{"formula": "Ge4 Ni1 Pd4 Pt1 Ru2", "sg": "I-42m, tetragonal", "xc": "vdW-DF3-opt1", "remark": "doubtful: the cell and its end members may not have kept one structure", "mixing enthalpy with respect to P-4m2 RuPd2NiGe2 and P-4m2 RuPd2PtGe2 [meV/atom]": 8.487}